[r²SCAN] intermetallic TaCuGa in I4/mmm: formation energy = -0.17 eV/atom
[r2SCAN+U+rVV10] Mn3Ge5Br16 in Cm: formation energy = -0.80 eV/atom
[r²SCAN] Fr2CaH4 (francium calcium hydride) in I4/mmm: formation energy = -0.41 eV/atom
[r²SCAN] intermetallic ZrTiRu in P4/nmm: formation energy = -0.47 eV/atom
[r²SCAN] RbFeNbS3 in P21/m: formation energy = -1.17 eV/atom
[r2SCAN+U] CrTiAsO6 in P-31c: formation energy = -2.24 eV/atom
[r²SCAN] ZnInCrS4 (zinc indium chromium sulfide) in Imma: formation energy = -0.92 eV/atom
[r2SCAN+rVV10] CsSbH2Cl8 in P-1: formation energy = -1.13 eV/atom
[r²SCAN] Ra3Ge2B6O16 in P-1: formation energy = -2.65 eV/atom
[r2SCAN+rVV10] Na2LaBiS4 (sodium lanthanum bismuth sulfide) in P2/m: formation energy = -1.51 eV/atom
[r²SCAN] MnZr4Se8 (manganese zirconium selenide) in C2/m: formation energy = -1.49 eV/atom
[r²SCAN] intermetallic Sc6AuZn5 in Cmmm: formation energy = -0.49 eV/atom
[r²SCAN] CrCo5As (chromium cobalt arsenide) in P4/mmm: formation energy = 0.16 eV/atom
[r²SCAN] intermetallic LaIr2Zn3 in P6/mmm: formation energy = -0.57 eV/atom
[r²SCAN] Ac4AgO7 (actinium silver oxide) in C2/m: formation energy = -3.07 eV/atom
[r²SCAN] intermetallic ScPtIn5 in P4/mmm: formation energy = -0.46 eV/atom
[r²SCAN] intermetallic ErTc2 in P63/mmc: formation energy = -0.26 eV/atom
[r²SCAN] intermetallic BaRu2Ga3 in Cmcm: formation energy = -0.40 eV/atom
[r²SCAN] MnNiAs6 in C2/m: formation energy = -0.19 eV/atom
[r²SCAN] CaYB12 (calcium yttrium boride) in Fm-3m: formation energy = -0.48 eV/atom
[r²SCAN] intermetallic Cu2HfSn in P63/mmc: formation energy = -0.22 eV/atom
[r2SCAN+rVV10] Fr2YInI6 in Fm-3m: formation energy = -1.44 eV/atom
[r²SCAN] CaAg2Ga5 in Immm: formation energy = -0.18 eV/atom
[r²SCAN] FeCoB (iron cobalt boride) in Pmma: formation energy = -0.24 eV/atom